## TiPd5Cu2 in Pbam
r2SCAN results
color coordinate L*: 85
a*: 0.00
CIE b*: 3
chroma C*: 3

## Ba4PbF10 in I4/mmm
r2SCAN shifted to the HSE06 gap + spin-orbit coupling results
absorption threshold for vertical transitions at α = 1 μm⁻¹: 6.29 eV
calculated absorption edge offset above Eg: 0.97 eV
absorption threshold for vertical transitions at α = 10 μm⁻¹: 6.29 eV
direct absorption coefficient at 589 nm: 0.00 per μm
η_max of an ideal 0.5 μm thick solar cell (direct transitions only): 0.0 %

## MnNiAl2 in P4/mmm, tetragonal
r2SCAN results
occupation n_3d per Mn atom: 5.9
occupied Mn 3d band centre relative to EF: -2.69 eV
occupation n_3d per Ni atom: 8.9
occupied Ni 3d band centre relative to EF: -2.22 eV
occupation n_3p per Al atom: 2.4
occupied Al 3p band centre relative to EF: -4.19 eV

## YNi4As in Cmmm, orthorhombic
r2SCAN results
ΔHf: -0.49 eV atom⁻¹